crystal & symmetry & theory & result \\
\hline
MnTeO$_{4}$ & P2/c & HSE06 & calculated energy gap 1.34 eV \\
CaZnCoF6 & P-31c & r²SCAN+U & energy separation between the spin-up and spin-down valence band maxima 0.82 eV; width of the fully spin-polarized energy window above the CBM 0.30 eV \\
CaTiPt$_{2}$Zn & I$\bar{4}$m2 & r2SCAN & mean Ca Bader volume 13.5 Å³; mean Ti Bader volume 11.0 Å³; mean Pt Bader volume 28.1 Å³; mean Zn Bader volume 14.6 Å³ \\
Tl2LaMnBr8 & P-1 & r²SCAN+U+rVV10 & main component V$_{zz}$ of the EFG tensor at Tl 10.2 ×10²¹ V/m²; EFG asymmetry (Tl) 0.11; main component V$_{zz}$ of the EFG tensor at La 11.3 ×10²¹ V/m²; EFG asymmetry (La) 0.41; abs(C$_{Q}$) for La 56.4 MHz; highest pure quadrupole resonance frequency of lanthanum 11.9 MHz \\